Calculated properties

Crystal; Space group; Theory; Remark; Dissociation barrier of adsorbed H2O (MLIP, on MLIP-relaxed structures) [eV]; Transition-state energy for H2O dissociation (MLIP energies and geometries) [eV]
orthorhombic Al1 Ba1 Pt2 (001); No. 59; PET-MAD, on structures that it relaxed and DFT didn't; on (001), O next to Ba, H to Ba and Pt; 0.13; -0.87